First-principles data

[r2SCAN+rVV10] non-crystalline GeS2, reaction Ge-S + HCl → Ge-Cl + H-S of one molecule with one Ge-S bond, one 2.22 Å bond taken as typical, in a 106° Ge–S–Ge linkage with 4 S on the attacked Ge and 2 Ge on the leaving-group S, reactant state with the molecule nearby (remark: a learned potential made the glass): Bader atomic charge Q of the attacked germanium centre = 1.40 e, Bader charge on the leaving S atom = -0.68 e, Bader effective charge of the Cl atom originating from the molecule = -0.41 e, transferred-H Bader charge = 0.33 e
[r2SCAN+rVV10] non-crystalline GeO2, reaction Ge-O + CH3OH → Ge-OCH3 + H-O of one molecule with one Ge-O bond, before the molecule approaches to attack Ge with 4 O neighbours, at one 1.75 Å bond chosen for a low-lying transition state, the departing O joined to 2 Ge at 113° to the bond (remark: a learned potential made the glass): Bader atomic charge Q of the attacked germanium centre = 2.48 e, Bader charge on the leaving O atom = -1.21 e